formula & space group & case & theory & remark & result \\
\hline
Al$_{7}$BN$_{8}$ & Cm & interstitial W atom, ordered alloy & HSE06 & a lower state may be missing; this method missed its lab check on levels & no-phonon line energy for electron trapping by the defect in charge state +1 2.76 eV; E$_{rel}$ (e⁻ capture at q = +1) 0.76 eV; average phonon energy for electron capture in charge state +1 103 meV; S (Huang–Rhys, lower bound) for e⁻ capture at q = +1 7.4; classical NMP barrier (e⁻ capture, initial charge state +1) 1.31 eV; free-to-bound emission peak (radiative electron capture, initial q = +1) 2.00 eV \\
In-Ga-Zn oxide (amorphous, 3:2:1 metal atomic ratio) & - & O atom (bonded to 2 In and 1 Ga; 2.46 Å from the defect) at an O vacancy holding one H (charge -1; as H on metal; the missing O was bonded to 3 In; nearest metals In at 1.9 Å, In at 2.0 Å, In at 2.4 Å, In at 3.0 Å and Ga at 3.5 Å) & HSE06 on r2SCAN geometries & such values missed their lab check; a learned potential made the glass; metals trap two of the electrons, and in HSE06 such forms are almost never as stable as charge +1 & ¹⁷O quadrupole coupling constant (C_Q) 6.20 MHz \\
silicon vacancy close to the Si(111)/SiO$_{2}$ interface & - & Δz = 8.0 Å into Si from interface 1, site with coordination 4 (all Si) & HSE06 & one site in one model; this method missed its lab check & ε(0/-2) − E$_{VBM}$, Si 0.85 eV; (0/-2) charge transition level below the CBM of Si 0.28 eV; ε(0/-2) − E$_{VBM}$, a-SiO$_{2}$ 4.35 eV; (0/-2) charge transition level below the CBM of amorphous SiO$_{2}$ 3.12 eV \\
reaction MoH2Cp2(g) + 2 SiHCl3(g) + 3 H2(g) → MoSi2(s) + CpH(g) + 3/2 C2H4(g) + C2H2(g) + 6 HCl(g) & - & - & ωB97M-V with measured sublimation enthalpies and rev-vdW-DF2's formation energy of the solid & this method missed its lab check & ΔH$_{rxn}$(298 K) 4.65 eV \\
bare anatase TiO2(101) & - & C atom (bonded to O and 2 C) of intact adsorbed hexafluoroacetylacetone (enol), coverage 0.86 per nm² & r2SCAN+rVV10 & at best metastable, as a reacted form is lower & C–O bond length 1.33 Å; smallest bonded C–C distance 1.34 Å; C-C bond length (max) 1.51 Å; z coordinate relative to the highest non-hydrogen atom of the slab without adsorbate 1.9 Å \\
LiNbO3-type TaLiO$_{3}$ & - & Rh incorporated on the Li sublattice, under the most favourable growth conditions for the dopant, Δμ_Rh = 0 eV and Δμ_Li = -3.09 eV relative to the elemental phases & r2SCAN with HSE06 band edges & not checked against measurements & defect formation energy of the -2 charge state for E$_{F}$ at the valence band edge 11.04 eV; formation energy ΔE$_{f}$ with the Fermi level at the center of the bandgap 0.12 eV \\
cubic ZnS & - & P incorporated on the S sublattice, spin state with total moment 0 μB for defect charge +3 and 1 μB for defect charge +2 & DD-r2SCAN & it has rearranged away from the named sites; one charge is never the lowest (negative U) & configuration coordinate displacement ΔQ for the +3/+2 transition 8.37 amu^½ Å; largest single-atom relaxation between charge states +3 and +2 0.69 Å \\
formation of NiCl* and Cl* from NiCl$_{2}$* on the Al/Ni-terminated NiAl(110) slab with H preadsorbed at an areal density of 12.8 nm⁻² & - & 0.94 nm² of surface per periodic cell & rev-vdW-DF2 & this method missed its lab check on clean surfaces' barriers; the barrier may be too high, as the path starts above the reactants' lowest state; the saddle has no imaginary mode on a rigid slab; the layer rearranges into a higher form than its reference, and a lower one may exist & reverse activation barrier from the separately adsorbed products 0.61 eV; transition-state energy referenced to the vapour-phase reactant -2.61 eV; TS energy shift, covered minus clean surface, gas-referenced 0.26 eV \\
C_O + H near the interface of amorphous Al$_{2}$O$_{3}$ on amorphous InGa$_{3}$Zn$_{2}$O$_{8}$ & - & a-InGa$_{3}$Zn$_{2}$O$_{8}$ side of interface 1, d = 1.8 Å & HISS & one site in one model; a metastable level in HSE06; the glass itself may hold the carrier; the passivant doesn't stay bonded at the defect; includes a wider rearrangement of the stack; an unsure charge correction; its depth differs with its charge; the same calculation in HSE06 missed its lab check & ε(+4/+3) − E$_{VBM}$, a-InGa$_{3}$Zn$_{2}$O$_{8}$ 2.84 eV \\
protolysis reaction TaI5(g) + (CH3)2NNH2(g) → Ta(CH3N(CH3)NH)I4(g) + HI(g) & - & - & transition-state theory with Eckart tunneling on ωB97M-V//ωB97X-D3(BJ) & this method missed its lab check on rates; overstated, as the saddle lies below the reactants & decadic logarithm of the reaction rate constant in cm³ per molecule per second at 100 °C in the high-pressure limit -15.0; decadic logarithm of the reaction rate constant in cm³ per molecule per second at 200 °C in the high-pressure limit -15.2; decadic logarithm of the reaction rate constant in cm³ per molecule per second at 300 °C in the high-pressure limit -15.2; decadic logarithm of the reaction rate constant in cm³ per molecule per second at 400 °C in the high-pressure limit -15.3 \\
ZrSSe (Se-Zr-S from the bottom) on ZrSe$_{2}$ bilayer with the ZrSe$_{2}$ layer on AbC and the ZrSSe layer on CbA sites & - & stacking sequence read from the bottom up, capital letters denote anions, lattice-matched by strain & rev-vdW-DF2 & not checked against measurements; sensitive to the choice of valence shells & relative energy ΔE (reference: AbC AcB stacking) 71.68 meV per unit cell; perpendicular distance between facing atomic planes of neighbouring layers 3.584 Å \\
As replacing Si near the interface of Si$_{4}$O$_{5}$N$_{2}$ on Si(001) & - & layer: amorphous Si$_{4}$O$_{5}$N$_{2}$, distance from interface 2: 1.6 Å, bonded atoms: 1 N + 3 O & HSE06 & one site in one model & total spin magnetic moment (q = 0) 1 μB; shortest bond length of the As atom, to O, charge state 0 1.779 Å; net atomic charge on the As atom from IAO population analysis, charge state 0 1.23 e; Hirshfeld spin on the main spin-bearing atom, Si, q = 0 0.45 μB \\
monoclinic ZrO2 & P21/c & Cl on O's site next to Si on Zr's site, in its lowest form at each charge & DD-r2SCAN & not checked against measurements & relaxation volume at charge +1, Fermi level at the top of the valence band 4.6 Å^3; defect relaxation volume in charge state +1 at E$_{F}$ = E$_{CBM}$ 4.9 Å^3; biaxial strain coefficient of the formation energy ((001) plane, tensile strain positive) in charge state +1, Fermi energy at the valence-band maximum 160 meV/%; dE_f/dε (uniaxial stress ∥ [100], tensile ε > 0, q = +1, E$_{F}$ = E$_{VBM}$) 24 meV/% \\
clean (110) face of GaAs & - & reaction PH2C(CH3)3(g) → PHC(CH3)3* + H* (dissociative adsorption; PHC(CH3)3 goes to the Ga atom and H to the As atom) at two bonded surface atoms (bare Ga and bare As), cell cross-section 1.35 nm² parallel to the surface & ωB97M-V//r2SCAN+rVV10 & r2SCAN+rVV10 missed its lab check on barriers & activation barrier from the adsorbed state 1.77 eV; apparent activation energy (TS relative to the separated reactants) 0.56 eV; reverse barrier 1.21 eV \\
CH$_{3}$O on I-precovered Mo(321) (5.4 I/nm²) & - & 1.11 nm² of surface per periodic cell & rev-vdW-DF2 & this method missed its lab check on clean surfaces & formation energy (gas-phase references: CH$_{4}$, H$_{2}$O, H$_{2}$) -0.07 eV; adsorption energy penalty vs. the clean surface (positive = weaker binding) 0.76 eV \\
(benzene)(1,3-cyclohexadiene)ruthenium adsorbed on bare RuAl(110) & - & not dissociated, surface concentration 1.00E14 cm-2 & r2SCAN+rVV10 & partly dissociated, with a bond stretched by over 18%; at best metastable, as a reacted form is lower in r2SCAN+rVV10 & deformation energy of the surface 0.83 eV; adsorbate deformation energy 6.50 eV; adsorbate-slab interaction energy, excluding deformation energies -10.53 eV \\
hydroxylated (101) face of α-cristobalite SiO$_{2}$ with 4.9 OH nm⁻² present as single silanols & - & band of the umbrella of CH3 bonded to Ga (2 modes per cell) at the reacting site after the step Hf-O-H* + GaMe3 → Hf-O-GaMe2* + CH4 (earlier: HfCl4 binds at O-H and loses Cl as HCl, then H2O replaces the grafted group's Cl with OH, releasing HCl (three times)), cell covering 1.6 square nanometres & rev-vdW-DF2 & such values missed their lab check in r2SCAN+rVV10; the product may have lower forms & intensity-weighted mean harmonic frequency 1191 cm-1 \\
the gas-phase dissociation SbMe2(OSiMe3) → SbMe(OSiMe3) + CH3 & - & - & ωB97M-V//ωB97X-D3(BJ) & not checked against measurements & bond dissociation energy at 0 K 2.54 eV \\
Ta at the coincidence interface of Rh(111) with Si-terminated 3C-SiC(111) & - & substituting for Rh 1.0 Å from the interface plane, one solute atom per 0.75 nm², matched at 4:3 surface cells, rotated by 30°, SiC strained by 0.7% and 0.7% & r2SCAN & not checked against measurements; an idealized interface, with no sites tried inside the SiC & segregation energy relative to a substitutional site in bulk Rh (negative = favorable segregation) 0.12 eV \\
one In atom adsorbed on 4% biaxially tensile-strained free-standing pristine graphene & - & at its final position after adsorption & r2SCAN+rVV10 & - & Bader effective charge of In, positive for electron loss 0.71 e; minimum In–C distance 2.81 Å \\
hydroxylated α-Al$_{2}$O$_{3}$(0001) surface with 15.3 bridging OH groups per nm² & - & loss peak (mostly the O-H stretch of hydrogen-bonded OH bonded to two Al; the lower in wavenumber of 2 such) in the infrared difference spectrum (after less before, reacting groups only, field normal to the surface, 20 cm-1 line width) of the step O-H* + O-Hf(OH)3* → (O)2Hf(OH)2* + H2O (earlier: HfCl4 binds at O-H and loses Cl as HCl, then H2O replaces the grafted group's Cl with OH, releasing HCl (three times)), cell covering 1.4 square nanometres & r2SCAN+rVV10 & such values missed their lab check in r2SCAN+rVV10; the product may have lower forms & ω$_{harm}$ 3586 cm-1 \\
C54-type TiSi$_{2}$(001), clean and reconstructed, after S adsorption at 0.6 nm⁻² & - & removal of one surface atom as Ti(g), simulation cell with a 1.57 nm² cross-section parallel to the surface & r2SCAN+rVV10 & not checked against measurements; a rebuilt layer, which a real surface needn't reach; an upper bound & energy of removal at the most favourable site found, using surface ligands where any are needed 7.61 eV \\
second transition state in the aqueous cleavage of the In-O bond of In(OH)2(H2O)-OZn(OH)(H2O)2 (a cluster model of an oxide of In, Ga, Zn or Sn, such as IGZO or ITO) by H3PO4 & - & 3 further explicit waters, etchant at 1 mol/L, a path on which the metal first binds the new group; at this point: In-O breaks and H transfer & B3LYP-D4/C-PCM & - & In–O(leaving group) distance 2.374 Å; absolute value of the imaginary frequency 755 cm-1 \\
otherwise H-covered Si(001)-2×1 & - & reaction F* + H* → HF(g) (recombinative desorption) at facing atoms of two dimer rows (Si-F and Si-H), 2.36 nm² cell & transition-state theory on HSE06-D3(BJ)//r2SCAN+rVV10 & r2SCAN+rVV10 missed its lab check on barriers & lg(k/s⁻¹) for passage through the transition state at 400 °C -10.8; lg(k/s⁻¹) for passage through the transition state at 600 °C -5.3; lg(k/s⁻¹) for passage through the transition state at 800 °C -1.8; lg(k/s⁻¹) for passage through the transition state at 1000 °C 0.7 \\
Ga-Zn-O in the amorphous phase (Ga:Zn at. ratio 1:2) & - & Ga atom (bonded to 4 O at 1.83 to 1.95 Å), quenched sample no. 7, free of defects & LAK on r2SCAN geometries & such values missed their lab check; a learned potential made the glass; the sign means little, as η is near 1 & ⁷¹Ga quadrupolar coupling constant C_Q -12.4 MHz \\
aqueous conversion of [Ta(C9H6NO)(OH)4] (distorted octahedral, singlet, ligand bound by 1 phenolic O and 1 ring N) to [Ta(C9H7NO)(OH)5] (octahedral, singlet, ligand bound by 1 phenolic O, protonated at ring N) & - & balanced by liquid water; ligand, in any protonation state: 8-hydroxyquinolinate & ωB97M-V/SMD//B3LYP-D4 with no outer waters & not checked against measurements & standard free energy change ΔG° at 25 °C 28.9 kJ mol⁻¹ \\
In-Ga-O in the amorphous phase (In:Ga at. ratio 2:1) & - & O atom (bonded to 2 In and 1 Ga; 3.30 Å from the defect) at an O vacancy holding one H (charge +1; as H on metal; the missing O was bonded to 2 In and 1 Ga; nearest metals Ga at 1.9 Å, In at 2.1 Å, In at 2.2 Å, In at 3.4 Å and In at 3.6 Å) & LAK on r2SCAN geometries & such values missed their lab check; a learned potential made the glass & ¹⁷O quadrupole coupling constant (C_Q) -4.45 MHz \\
ZnS in the cubic F-43m structure with 3.12% of the S atoms replaced by I (8.0×10²⁰ cm⁻³) & - & periodically doped with neutral impurities, r2SCAN cell parameters from before doping, excluding SOC & LAK on r2SCAN geometries & not checked against measurements; the sampled k-points may miss some valleys & Fermi level referenced to the CBM in the charged, jellium-compensated undoped cell with as many conduction electrons 0.922 eV \\
Cu(Me-amd) adsorbed on Al-terminated θ-CuAl2(001) precovered with 15.7 Al per nm² & - & 1.46 nm² cell, Me-amd: N,N'-dimethylacetamidinate & RPBE//rev-vdW-DF2 & the same calculation in rev-vdW-DF2 missed its lab check on clean surfaces; the surface itself rearranges; an adsorbed state may be short-lived & surface binding energy of the adsorbate, E$_{b}$ (negative if bound) -3.61 eV \\
V2N & P-31m & In on V's site & RPBE on r2SCAN geometries & not checked against measurements & In impurity formation energy, referenced to bulk In and bulk V 4.16 eV \\
In-Ga-Zn oxide (amorphous, 1:4:1 metal atomic ratio) & - & O atom (bonded to 1 In, 2 Ga and 1 Zn at 1.88 to 2.27 Å), quenched sample no. 8, free of defects & r2SCAN with semicore states & such values missed their lab check; a learned potential made the glass & ¹⁷O quadrupole coupling constant (C_Q) 1.75 MHz \\
heavily doped InSb (F-43m) with 1.56% substitution of Sb by S ([S] = 2.3×10²⁰ cm⁻³) & - & non-SOC calculation, ordered array of charge-neutral dopants, undoped r2SCAN+rVV10 cell parameters & r2SCAN & not checked against measurements & E$_{F}$ − E$_{C}$ (rigid-band approximation, undoped host at the same electron concentration) 0.842 eV; Fermi-level DOS of the undoped crystal in the rigid-band approximation (RBA) at the same electron density n 1.9e+21 per eV per cm³ \\